compound; symmetry; case; functional; remark; result
Mg2VN3; C2/c; (20-1)-oriented surface, Mg2VN3 termination above Mg2VN3, from the bulk band edges; r²SCAN; -; electron affinity (EA) 3.77 eV
Li8Ta2O9; P-1; vacancy on the lithium sublattice, Wyckoff site 2i, x = 0.45, y = 0.12, z = 0.26; HSE; -; "(0/−) defect level above the top of the valence band 1.04 eV; (0/−) defect level below the bottom of the conduction band 4.53 eV"
Na2B12H12; P21/c; neutral B vacancy, site 4e at 0.26 0.6 0.43, B-rich; r²SCAN; -; "formation energy before relaxation 7.13 eV; ΔM_net 1 μ_B"
bilayer strontium ruthenate (Sr3Ru2O7); Ccce; (001)-oriented surface, 2 O termination above Sr3Ru2O3; r²SCAN; -; surface energy 1.18 J/m2
La3GaO6; Cmc21; Ga on La's site, site 8b at 0.19 0.39 0.04, in the growth that favours it most; r²SCAN with HSE06 band edges; further charges may be stable; formation energy for E_F in the middle of the band gap 2.02 eV
magnesium dimolybdate (MgMo2O7); P21/c; -; r²SCAN; -; heat of formation -2.32 eV/atom
ScAl7N8; Cm; N vacancy, site 2a at 0.76 0 0.65; DD-RSH-CAM; further charges may be stable; "no-phonon line energy for electron trapping by the defect in charge state +2 4.16 eV; reorganization energy for electron capture by the q = +2 defect 1.06 eV; mean phonon energy of the q → q − 1 electron-capture transition with q = +2 56 meV; HR factor S, lower limit (e⁻ capture, charge state +2) 18.8; classical barrier height E_b for radiationless electron capture at defect charge +2 2.28 eV; emission peak energy for radiative electron capture in charge state +2 3.11 eV"
titanite-type CaGe2O5; C2/c; calcium-on-germanium antisite, 4a position with (x, y, z) = (0, 0, 0); r²SCAN with HSE06 band edges; -; "no-phonon line energy for electron trapping by the defect in charge state -1 2.63 eV; reorganization energy for electron capture by the q = -1 defect 1.10 eV; mean phonon energy of the q → q − 1 electron-capture transition with q = -1 64 meV; HR factor S, lower limit (e⁻ capture, charge state -1) 17.2; classical barrier height E_b for radiationless electron capture at defect charge -1 0.53 eV; emission peak energy for radiative electron capture in charge state -1 1.53 eV"
chalcopyrite copper gallium sulfide; -; (101)-oriented surface, Cu termination above S and Cu, from the bulk band edges; r²SCAN; -; electron affinity (EA) 3.96 eV
Al2SiTe; I-42d; cerium atom occupying an aluminum lattice site; r²SCAN+rVV10 with HSE06 band edges; -; "number of singly occupied orbitals in the +2 charge state 1; number of singly occupied orbitals in the 0 charge state 1"
Bi2Fe1.5Al2.5O9; Pbam; random alloy; r²SCAN+U; -; "average magnitude of the local Fe spin moment (atomic spheres) 3.86 μ_B; average magnitude of the local O spin moment (atomic spheres) 0.05 μ_B"
olivine-type Mg2SiS4; Pnma; N on S's site, site 4c at 0.07 0.25 0.74; r²SCAN with HSE06 band edges; further charges may be stable; emission linewidth at 300 K for electron capture by the 0 charge state 0.55 eV
GdZnGa; P63/mmc; (10-10)-oriented surface, half a plane of Gd termination above ZnGa; r²SCAN; -; m_loc of the uppermost Gd sites 7.18 μ_B
o-hafnium oxide; Pca21; arsenic interstitial; r²SCAN with HSE06 band edges; -; "ZPL position for hole capture by a center of charge -1 3.27 eV; Franck–Condon relaxation energy on hole trapping by the -1 charge state 1.35 eV; vertical emission energy for radiative hole capture by the -1 state 1.92 eV; emission FWHM at 300 K for hole capture in charge state -1 0.68 eV"
cobalt triphosphide (CoP3); Im-3; cobalt–phosphorus anti-site defect pair, charge: 0; r²SCAN; -; energy required to interchange two atoms on nearby lattice sites 4.88 eV
Sr2ZnBiN; P21/m; (100)-oriented surface, N termination above 2 Sr; r²SCAN+rVV10; -; surface relaxation Δz of the outer N atoms (relative to the slab center, outward positive) -0.11 angstrom